Simulation summary

crystal, space group, method, result
K3Mg3Mn2Zn7SbP8, Cm, HSE06 hybrid DFT, computed direct gap E_g^dir 1.53 eV
Se1 V1, R3̄m, r2SCAN+rVV10, elastic shear modulus 53 GPa; modulus of elasticity 132 GPa
In5 Mg3 Ru2, P2₁, r2SCAN meta-GGA, crystal density 7.19 g/cm3; ΔE vs. competing phases 94 meV per atom; E_coh 3.07 eV/atom; D(E_F) 0.36 per eV per atom
SrCaRu2Os2As4, C222, r2SCAN meta-GGA, elastic shear modulus 42 GPa; modulus of elasticity 106 GPa
La1 Sr1, I4̄m2, r2SCAN meta-GGA, computed electronic band gap 0.00 eV
Cl1 F7 Kr1, P2₁2₁2₁, HSE06 hybrid DFT, computed direct gap E_g^dir 5.15 eV
Be3 Bi2 P4, Pna2₁, r2SCAN+rVV10, E_form -0.04 eV/atom
InI, Cmcm, r2SCAN meta-GGA, total magnetic moment per atom 0.00 μ_B/atom